Computed values

At the r²SCAN level, the neutral Va<sub>Si</sub> defect in AlSiP<sub>3</sub> (Pnma) (simulation box of 40 atoms) shows a calculated energy of the lowest unoccupied state relative to the highest occupied state of 0.000 eV.